Simulation summary

At the r2SCAN level, the (110) surface of ScGaNb2O8 in Cm shows a surface energy γ of 0.87 J m-2.

At the r2SCAN level, tetragonal La5 O6 P4 Ru4 in I4/mmm shows an enthalpy of formation of -2.43 eV/atom.

At the HSE06 level, orthorhombic Al1 Cu1 S2 in Pmc21 shows an enthalpy of formation of -0.97 eV/atom.

At the HSE06 level, monoclinic Lu1 S6 Sr2 Ta1 in P21/c shows a calculated bandgap energy of 1.37 eV.

According to r2SCAN, InSnTaO6 in P42nm (temperature: 300) has a lattice thermal conductivity along the c axis at 300 K (BTE, r2SCAN) of 17.26 W/m·K.

At the r2SCAN+rVV10 level, rhombohedral As3 In5 P2 in R3m shows a density of 5.29 g/cm^3, an E_hull (compound itself excluded from the hull) of 6 meV atom⁻¹ and a cohesive energy Ec of 3.30 eV/atom.

At the r2SCAN+rVV10 level, hexagonal Ag4 Ba3 Sr3 Te14 in P63/m shows a total magnetic moment per atom of 0.00 μB per atom.

According to Boltzmann equation in PET-MAD, on a structure that the potential relaxed and DFT didn't, rhombohedral Ge6 P6 Pt4 Sr1 in R-3 (temperature: 300) has a direction-averaged lattice thermal conductivity at 300 K from the phonon BTE with a machine-learning interatomic potential of 13.88 W/m·K, a MLIP-BTE lattice thermal conductivity κL in the best-conducting direction at 300 K of 14.24 W/m·K, a lattice thermal conductivity along the least conductive direction at 300 K (BTE, machine-learned potential) of 13.70 W/m·K, a κL,max/κL,min at 300 K (MLIP, BTE) of 1.04, a mean phonon thermal conductivity κph at 300 K for isotopically pure material (Boltzmann transport, machine-learned force field) of 14.15 W/m·K and a mean frequency-normalised phonon linewidth at 300 K from MLIP-based Boltzmann transport of 0.41 %.